Task: estimate the PBE+D3(BJ) result for an atomically thin sheet of ordered W0.75Mo0.25S1.5Se0.5 in #8 (2 layers).
Answer: harmonic mean of the directional hole effective masses 1.063 m₀

Q: What does PBEsol give for Nb2 O8 Sc1 Y1 in #3?
A: The harmonic mean of the directional hole effective masses is 2.290 m₀.